First-principles data

Crystal, Case, Functional, Remark, Result
gas-phase reaction TiF3Cl → TiF3 + Cl, -, PBE0-D3(BJ), -, Ti-Cl distance to the leaving ligand in the reactant 2.178 Å; total Wiberg-Mayer bond order to the leaving ligand 1.03; relaxed force constant of the bond that breaks 269 N/m; Bader charge on the leaving ligand in the reactant -0.54 e; electronic dissociation energy to unrelaxed fragments 432 kJ/mol
"GaN (wurtzite), Lu content 33.3% of cation sites", "(0001) thin film under -2% biaxial strain, one quasirandom Ga32Lu16N48 supercell, monodomain state", DFT-LDA, the same calculation in r2SCAN+rVV10 missed its lab check, "piezoelectric constant d33,f of a clamped film (along its normal) 4.36 pm/V"
the third transition state in the aqueous cleavage of the Sn-O bond of Sn(OH)2F-OSn(OH)3 (a cluster model of SnO2) by HF with H3O⁺, "3 further explicit waters, etchant at 1 mol/L, its parts already together, a path on which the metal first binds the new group; at this point: Sn-O breaks", B3LYP-D4/C-PCM, -, Sn-O distance (bond to the leaving group) 2.914 Å; magnitude of the imaginary frequency 107 cm-1
Si22C22O33H66 model of organosilicate glass (SiCOH) with a methyl-to-silicon ratio of 1, one HF molecule, transition-state theory on PBE0-D3(BJ) on r2SCAN+rVV10 geometries, "not checked against measurements; the glass is a bond-switching model; may hold only below about 10^3 Pa; uncertain by an order of magnitude or more; a real film may be far more permeable; in some cells a lower path may be missing, or one of the path's saddles is unconfirmed, so the barrier may be too low, or the top is approximate, as no saddle converged", "log10 of the permeability in mol/(m s Pa) (dilute gas, 25 °C, median over 5 cells) -13.9"
gas-phase ion-pair formation e⁻ + GeF4(NHMe2) → GeF3(NHMe2)⁺ + F⁻ + e⁻, -, PBE0-D3(BJ)//ωB97X-D3(BJ), not checked against measurements, thermochemical threshold energy at 0 K 8.42 eV
Ir6 cluster adsorbed on graphene, lowest-energy 3D or upright configuration, r2SCAN+rVV10, -, shortest Ir-Ir distance within the cluster 2.37 Å; shortest distance to a surface C atom 2.24 Å; net Bader charge on the cluster 0.55 e; net Hirshfeld spin moment on the cluster 5.2 μB; adhesion energy against the free cluster frozen in this shape (positive if bound) 1.83 eV
"bare Si(100), with buckled dimers (p(2×2))", "surface Si atom (bonded to 3 Si, and to N of the adsorbate; 0.4 Å below the adsorbate-free surface's top heavy atom; one of 3 alike) beside reacted Sn(NMe2)4 (split into C6H18N3Sn (on Si) and C2H6N (on Si)), coverage 0.85 per nm²", r2SCAN on r2SCAN+rVV10 geometries, other products may be lower, "Bader charge of Si (ground state) 0.57 e; Bader charge of Si (with the core hole, counting its charge) -0.45 e; range of the initial-state Si 2p3/2 shifts over the like atoms (highest less lowest) 0.12 eV"
gaseous GeCl3(NH2)⁺, "doublet, cation of: aminotrichlorogermane", ωB97X-D3(BJ), -, shortest Ge-Cl distance (center to ligand) 2.071 Å; longest Ge-Cl distance (center to ligand) 2.077 Å; Ge-N distance 1.980 Å; Cl-Ge-Cl angle 116 degrees; smallest Cl-Ge-N angle 99 degrees; largest Cl-Ge-N angle 103 degrees